| Compound | Space group | Method | Electron DOS mass mde [m_0] | Conduction-band effective DOS at 300 K [cm⁻³] | Energy difference between the first and second conduction bands [eV] | Effective mass of a hole (m*h) [m_0] | Density-of-states mass md* for holes [m_0] | Effective density of states in the valence band at 300 K [cm⁻³] |
|---|---|---|---|---|---|---|---|---|
| GeK4SnZn2 | Amm2, No. 38 | DFT-r2SCAN | 1.1 | 2.7e+19 | 0.49 | 1.0 | 1.1 | 2.9e+19 |